{"compound": "paraelectric SbSI", "space_group": "#62", "method": "r2SCAN+rVV10 with independent particles and r2SCAN+rVV10's gap", "high-frequency dielectric constant ε∞ in the independent-particle approximation": 10.40, "polarization-dependent absorption edge shift [eV]": 0.12, "experimental value": "SbSI (phase not stated): electronic permittivity = 10 (along c, 295 K)"}
{"compound": "RbBe₂F₅", "space_group": "#5", "system": "gap: HSE06, wavelength: 589, thickness: 500", "method": "r2SCAN with independent particles and HSE06's gap", "high-frequency dielectric constant ε∞ in the independent-particle approximation": 1.78}
{"compound": "NaCuS", "space_group": "#63", "method": "r2SCAN+rVV10 with independent particles and HSE06's gap", "high-frequency dielectric constant ε∞ in the independent-particle approximation": 5.37, "polarization-dependent absorption edge shift [eV]": 1.62, "theoretical maximum solar cell efficiency for a film 500 nm thick [%]": 16.8, "linear absorption coefficient at a wavelength of 589 nm [per μm]": 0.00}
{"compound": "Ca₂PI", "space_group": "#166", "method": "an independent-particle absorption spectrum (r2SCAN, shifted to HSE06's gap)", "high-frequency dielectric constant ε∞ in the independent-particle approximation": 5.42, "zero-frequency birefringence at the independent-particle level": 0.009, "zero-frequency IPA refractive index n(0)": 2.33, "polarization-dependent absorption edge shift [eV]": 0.12, "calculated blueshift of the optical absorption onset from the electronic band gap [eV]": 0.32}
{"compound": "SiBr₂", "space_group": "#62", "method": "an independent-particle absorption spectrum (r2SCAN, shifted to HSE06's gap)", "high-frequency dielectric constant ε∞ in the independent-particle approximation": 3.96, "calculated blueshift of the optical absorption onset from the electronic band gap [eV]": 0.10}
{"compound": "Na₄CaP₂", "space_group": "#166", "method": "r2SCAN+rVV10 with independent particles and r2SCAN+rVV10's gap", "high-frequency dielectric constant ε∞ in the independent-particle approximation": 7.11, "polarization-dependent absorption edge shift [eV]": 0.14}
{"compound": "KBaAs", "space_group": "F-43m", "method": "an independent-particle absorption spectrum (r2SCAN+rVV10, shifted to HSE06's gap)", "high-frequency dielectric constant ε∞ in the independent-particle approximation": 5.85, "zero-frequency birefringence at the independent-particle level": 0.000, "zero-frequency IPA refractive index n(0)": 2.42, "polarization-dependent absorption edge shift [eV]": 0.00, "calculated blueshift of the optical absorption onset from the electronic band gap [eV]": 0.45}
{"compound": "cubic K₂TeCl₆", "system": "gap: HSE06, wavelength: 589, thickness: 500", "method": "r2SCAN+rVV10 with independent particles and HSE06's gap", "high-frequency dielectric constant ε∞ in the independent-particle approximation": 4.01}